Computed values

1. amorphous SiO2 with 4.1 OH/nm², reaction O-H* + Ru(EtCp)2 → O-Ru(EtCp)* + EtCpH (Ru(EtCp)2 = bis(ethylcyclopentadienyl)ruthenium) at a full inhibitor layer of butyl(dimethylamino)dimethylsilane (bound by SiMe2(nBu)(NMe2) + H* → SiC6H15* + C2H7N; 2.1 per nm²), 1.45 nm² supercell: r2SCAN+rVV10 (remark: an unconfirmed saddle; one patch of a glass that a learned potential made; the slab has a lower form) Bader charge of the reacting O atom at the transition state -1.43 e, Bader charge of the reacting H atom at the transition state 0.44 e, Bader charge of the reacting Ru atom at the transition state 0.79 e, Bader charge of the reacting C atom at the transition state -0.19 e
2. amorphous Al2O3 with 7.2 OH/nm², reaction O-H* + MoO2Cl2 → O-MoO2Cl* + HCl at a full inhibitor layer of dichlorodimethylsilane (bound by SiMe2Cl2 + H* → SiC2H6Cl* + HCl; 3.6 per nm²), less one molecule per cell,, 1.11 nm² supercell: r2SCAN+rVV10 (remark: one patch of a glass that a learned potential made; the slab has a lower form) Bader charge of the reacting O atom at the transition state -1.35 e, Bader charge of the reacting H atom at the transition state 0.46 e, Bader charge of the reacting Mo atom at the transition state 2.60 e, Bader charge of the reacting Cl atom at the transition state -0.49 e
3. amorphous HfO2 with 6.7 OH/nm², reaction O-H* + Hf(MeCp)2Me2 → O-Hf(MeCp)2Me* + CH4 (Hf(MeCp)2Me2 = dimethylbis(methylcyclopentadienyl)hafnium) at a full inhibitor layer of butanethiol (bound by BuSH + OH* → C4H9S* + H2O; 3.3 per nm²), less one molecule per cell,, 1.19 nm² supercell: r2SCAN+rVV10 (remark: one patch of a glass that a learned potential made) Bader charge of the reacting O atom at the transition state -1.31 e, Bader charge of the reacting H atom at the transition state 0.51 e, Bader charge of the reacting Hf atom at the transition state 2.22 e, Bader charge of the reacting C atom at the transition state -0.45 e